DFT results

| formula | space group | case | functional | remark | result |
|---|---|---|---|---|---|
| B2 strontium oxide | - | mobile holes (h⁺) | HSE06+SOC | - | Seebeck coefficient at 600 K and a carrier concentration of 1e+18 cm⁻³ 768 μV K⁻¹; Seebeck coefficient at 600 K and a carrier concentration of 1e+19 cm⁻³ 570 μV K⁻¹; Seebeck coefficient at 600 K and a carrier concentration of 1e+20 cm⁻³ 374 μV K⁻¹; Seebeck coefficient at 600 K and a carrier concentration of 1e+21 cm⁻³ 197 μV K⁻¹ |
| cubic GeMg$_6$O$_8$ | Fm$\bar{3}$m | electron carriers | r2SCAN+SOC | - | Seebeck coefficient at 600 K and a carrier concentration of 1e+18 cm⁻³ -458 μV K⁻¹; Seebeck coefficient at 600 K and a carrier concentration of 1e+19 cm⁻³ -264 μV K⁻¹; Seebeck coefficient at 600 K and a carrier concentration of 1e+20 cm⁻³ -100 μV K⁻¹ |
| rhombohedral thallium bismuth sulfide | R$\bar{3}$m | electron carriers | HSE06+SOC | - | Seebeck coefficient at 600 K and a carrier concentration of 1e+18 cm⁻³ -290 μV K⁻¹; Seebeck coefficient at 600 K and a carrier concentration of 1e+19 cm⁻³ -199 μV K⁻¹; Seebeck coefficient at 600 K and a carrier concentration of 1e+20 cm⁻³ -116 μV K⁻¹ |
| orthorhombic AsTeY | Pnma | electron carriers | HSE06+SOC | - | Seebeck coefficient at 600 K and a carrier concentration of 1e+18 cm⁻³ -24 μV K⁻¹; Seebeck coefficient at 600 K and a carrier concentration of 1e+19 cm⁻³ -25 μV K⁻¹; Seebeck coefficient at 600 K and a carrier concentration of 1e+20 cm⁻³ -30 μV K⁻¹; Seebeck coefficient at 600 K and a carrier concentration of 1e+21 cm⁻³ -36 μV K⁻¹ |
| BiAsTeSe2 | R3m | electrons | r2SCAN+SOC | The undoped crystal's own electrons and holes change the coefficient by 10 μV/K or more up to 10¹⁹ per cm³ at 600 K and up to 10¹⁹ at 900 K, and the second set's often at heavier doping and lower temperature too. Those values hang on the gap, and on giving electrons and holes the same relaxation time. r2SCAN usually makes a gap too narrow. HSE06 gives these bands a gap of 0.24 eV | Seebeck coefficient at 600 K and a carrier concentration of 1e+18 cm⁻³ -91 μV K⁻¹; Seebeck coefficient at 600 K and a carrier concentration of 1e+19 cm⁻³ -170 μV K⁻¹; Seebeck coefficient at 600 K and a carrier concentration of 1e+20 cm⁻³ -103 μV K⁻¹ |
| Sb2Te2Se | R3m | holes | r2SCAN+SOC | The undoped crystal's own electrons and holes change the coefficient by 10 μV/K or more up to 10¹⁸ per cm³ at 300 K, up to 10¹⁹ at 600 K and up to 10²⁰ at 900 K, and the second set's often at heavier doping and lower temperature too. Those values hang on the gap, and on giving electrons and holes the same relaxation time. r2SCAN usually makes a gap too narrow. HSE06 gives these bands a gap of 0.28 eV | Seebeck coefficient at 600 K and a carrier concentration of 1e+18 cm⁻³ 72 μV K⁻¹; Seebeck coefficient at 600 K and a carrier concentration of 1e+19 cm⁻³ 286 μV K⁻¹; Seebeck coefficient at 600 K and a carrier concentration of 1e+20 cm⁻³ 206 μV K⁻¹; Seebeck coefficient at 600 K and a carrier concentration of 1e+21 cm⁻³ 71 μV K⁻¹ |
| double perovskite Ca$_2$O$_6$SiTi | - | mobile holes (h⁺) | HSE06+SOC | - | Seebeck coefficient at 600 K and a carrier concentration of 1e+18 cm⁻³ 785 μV K⁻¹; Seebeck coefficient at 600 K and a carrier concentration of 1e+19 cm⁻³ 587 μV K⁻¹; Seebeck coefficient at 600 K and a carrier concentration of 1e+20 cm⁻³ 390 μV K⁻¹; Seebeck coefficient at 600 K and a carrier concentration of 1e+21 cm⁻³ 200 μV K⁻¹ |
| orthorhombic InO$_6$Y$_3$ | Cmc2$_1$ | mobile holes (h⁺) | HSE06+SOC | - | Seebeck coefficient at 600 K and a carrier concentration of 1e+18 cm⁻³ 781 μV K⁻¹; Seebeck coefficient at 600 K and a carrier concentration of 1e+19 cm⁻³ 583 μV K⁻¹; Seebeck coefficient at 600 K and a carrier concentration of 1e+20 cm⁻³ 384 μV K⁻¹; Seebeck coefficient at 600 K and a carrier concentration of 1e+21 cm⁻³ 190 μV K⁻¹ |